1. Rh$_3$Cr (space group #221): DFT (r2SCAN) mean Bader effective charge Q$_B$ of Cr 1.03 e, mean Bader effective charge Q$_B$ of Rh -0.34 e
2. rhombohedral RbBiIn₂I₆ (space group R3): r2SCAN+rVV10 mean Bader effective charge Q$_B$ of Rb 0.84 e, mean Bader effective charge Q$_B$ of Bi 1.20 e, mean Bader effective charge Q$_B$ of In 0.63 e, mean Bader effective charge Q$_B$ of I -0.55 e
3. CuAgCl$_4$ (space group #15): r2SCAN+U+rVV10 mean Bader effective charge Q$_B$ of Ag 0.82 e, mean Bader effective charge Q$_B$ of Cu 1.01 e, mean Bader effective charge Q$_B$ of Cl -0.46 e
4. Ac$_3$CeK$_4$S$_8$ (space group #166): r2SCAN+rVV10 mean Bader effective charge Q$_B$ of K 0.81 e, mean Bader effective charge Q$_B$ of Ce 1.90 e, mean Bader effective charge Q$_B$ of Ac 2.06 e, mean Bader effective charge Q$_B$ of S -1.41 e